DFT results

crystal	symmetry	method	result
Ba7Mn(BO3)6	R-3	r²SCAN+U	magnitude of C_Q(B) 2.50 MHz; highest B NQR frequency 1.28 MHz
NbCuIn2	P4/mmm	DFT (r2SCAN)	magnitude of C_Q(Cu) 19.4 MHz; highest Cu NQR frequency 9.70 MHz; principal EFG component V_zz at the In site 15.0 ×10²¹ V/m²; indium electric field gradient (EFG) asymmetry parameter 0.35; magnitude of C_Q(In) 281 MHz; highest In NQR frequency 46.3 MHz
LaPd2Cu3	P6/mmm	DFT (r2SCAN)	magnitude of C_Q(Pd) 137 MHz; highest Pd NQR frequency 41.1 MHz; principal EFG component V_zz at the Cu site 5.29 ×10²¹ V/m²; copper electric field gradient (EFG) asymmetry parameter 0.52; magnitude of C_Q(Cu) 28.1 MHz; highest Cu NQR frequency 14.7 MHz
VHP2O7	P21	r²SCAN+U	magnitude of C_Q(H) 0.215 MHz; highest H NQR frequency 0.168 MHz